Simulation summary

At the r2SCAN+U level, MgMnFeO4 (P4122) shows a theoretical E<sub>g</sub>^dir of 0.96 eV.